First-principles data

| Formula | Space group | System | Functional | Remark | Result |
|---|---|---|---|---|---|
| gas-phase reaction CH3CH2NCH2 → C2H4 + CH2NH | - | - | ωB97M-V//PBE0-D3(BJ) | not checked against measurements | Δ<sub>r</sub>H(298 K) 91.3 kJ/mol |
| hydroxylated monoclinic HfO2(-111), with 2.3 terminal OH and 2.3 bridging OH per nm² | - | C atom (in C9H17HfN2O3; bonded to H, 2 C and Hf; C-C 1.38 to 1.42 Å, C-Hf 2.52 Å) of the adsorbed product of the step O-Hf(C5H5)(NMe2)2* + O3 → O-Hf(NMe2)2(C5H5O3)* (earlier: HfCp(NMe2)3 binds at O-H and loses NMe2 as HNMe2), coverage 0.76 per nm² | HSE06 ΔSCF on r2SCAN+rVV10 geometries | not checked against measurements; the product may have lower forms | C 1s binding energy shift relative to C bonded to H, 2 C and Hf in gas-phase HfCp(NMe2)3 0.26 eV |
| H/Si(110) (H-capped everywhere but the reacting site) | - | gain peak (mostly the Si-H stretch of SiH bonded to three Si) in the infrared difference spectrum (after less before, reacting groups only, field normal to the surface, 20 cm-1 line width) of the step Cl* + H* → HCl(g) (at two top atoms that face each other across a trough (Ge-Cl and Ge-H)), 1.3 nm² surface cell | r2SCAN+rVV10 | the product may have lower forms | ω<sub>harm</sub> 2146 1/cm |
| ordered Hf<sub>0.5</sub>Zr<sub>0.5</sub>O<sub>2</sub> | Pc | Al<sub>Zr</sub>–Y<sub>Zr</sub> complex, polar orthorhombic phase, Hf and Zr in alternate (001) planes, charge -1, spin 1/2, about C1 symmetry, nucleus: O with 1 Al at 2.00 Å, 1 Zr at 2.06 Å and 1 Hf at 2.17 Å, 2.3 Å from the atom with the most spin | r2SCAN on HSE06 geometries | this charge is never the stable one | ¹⁷O quadrupole coupling constant -3.21 MHz; Voronoi spin population of the atom 0.253 electrons |